Computed values

1. ZnRhIrTa [I-4m2], uniaxially strained by +1.5% along [001], zero transverse strain: LAK DOS within ~0.2 eV of EF 0.279 states/eV per atom, mean carrier speed at the Fermi energy 7.374 10⁵ m/s, total energy per atom referenced to zero strain 3.369 meV atom⁻¹, stress along the uniaxial loading direction (positive for tension) 4.696 GPa
2. CaF2-type cobalt disilicide, biaxially strained by +2% in the (111) plane, cell otherwise fixed: r2SCAN DOS within ~0.2 eV of EF 0.340 states/eV per atom, mean carrier speed at the Fermi energy 7.548 10⁵ m/s, orientationally averaged unscreened plasma frequency 6.376 eV, ħω_p,ab 6.358 eV, c-axis unscreened plasma energy 6.411 eV, ρ0λ averaged over transport directions 9.550 10⁻¹⁶ Ω m² [measured: unstrained CoSi2 (Fm-3m): plasma energy 5.8 eV (optical)]
3. RhAuMg2 [Fm-3m]: r²SCAN+SOC DOS within ~0.2 eV of EF 0.464 states/eV per atom, mean carrier speed at the Fermi energy 5.914 10⁵ m/s
4. Sn5GeSi3C [Cm], (001) in-plane biaxial strain of -4.5%: r2SCAN DOS within ~0.2 eV of EF 0.064 states/eV per atom, total energy per atom referenced to zero strain 42.45 meV atom⁻¹, average in-plane stress (tensile positive) -6.312 GPa
5. Cu2IrTa [I4/mmm]: PBEsol DOS within ~0.2 eV of EF 0.505 states/eV per atom, mean carrier speed at the Fermi energy 4.577 10⁵ m/s, VRH shear modulus G 83.56 GPa, polycrystalline Young's modulus (Hill) 224.4 GPa, elastic tensor component C11 336.6 GPa, elastic tensor component C12 247.5 GPa
6. Ti2AlN [P63/mmc], -1% biaxial strain in the (0001) plane: r²SCAN+D3(BJ) DOS within ~0.2 eV of EF 0.441 states/eV per atom, total energy per atom referenced to zero strain 3.079 meV atom⁻¹, average in-plane stress (tensile positive) -3.869 GPa
7. 1T-manganese diselenide: LDA DOS within ~0.2 eV of EF 0.670 states/eV per atom, mean carrier speed at the Fermi energy 2.429 10⁵ m/s, degree of spin polarisation around EF -37.30 %, largest single-site spin moment (m_max) 2.776 μB [measured: MnSe2 (cubic, Pa-3): ordered moment 5 μB (for Mn, 4.2 K)]
8. HgTa3 [Pm-3n]: WC DOS within ~0.2 eV of EF 1.543 states/eV per atom
9. Cu4SSeTe2 [P3m1], +2% biaxial strain in the (10-10) plane: HISS+SOC DOS within ~0.2 eV of EF 0.560 states/eV per atom
10. Pd3Fe [I4/mmm]: HISS DOS within ~0.2 eV of EF 0.294 states/eV per atom, degree of spin polarisation around EF -24.92 %, largest single-site spin moment (m_max) 3.826 μB [measured: Pd3Fe (Cu3Au type, Pm-3m): ordered moment 2.7 μB (for Fe)]
11. In3SbP2As2 [Amm2], lattice parameters set to In3GaP2As2 values: r2SCAN DOS within ~0.2 eV of EF 0.233 states/eV per atom
12. Al2Mo3Ti2Ta [C2]: r2SCAN DOS within ~0.2 eV of EF 1.049 states/eV per atom
13. Al3Ir [P2/c]: rev-vdW-DF2 DOS within ~0.2 eV of EF 0.287 states/eV per atom
14. Ga4MgSr [P-6m2]: AM05 DOS within ~0.2 eV of EF 0.285 states/eV per atom
15. molybdenum digermanide [Fddd]: PBEsol (remark: doubtful: it relaxed to a cell whose proportions differ from the given one's by over 8%) DOS within ~0.2 eV of EF 0.389 states/eV per atom, orientationally averaged unscreened plasma frequency 2.708 eV, ρ0λ averaged over transport directions 23.91 10⁻¹⁶ Ω m²
16. Nb6Ga2C [P4/mmm]: PBEsol+SOC DOS within ~0.2 eV of EF 0.645 states/eV per atom